{"formula": "TiFeCo2", "sg": "Fm-3m", "case": "double counting: fixed, kelvin: 600", "xc": "PBEsol+DMFT at 600 K with a fixed double counting", "magnetic ions' share of the states at the poorer edge of the gap by DMFT, taken as 0 if there is no gap or a wide band sets it [%]": 0.0}